compound, symmetry, method, Bader partial charge averaged over Mn sites [e], Bader partial charge averaged over Cu sites [e], Bader partial charge averaged over Au sites [e]
Au9CuMn2, No. 123, r2SCAN, 1.09, 0.40, -0.29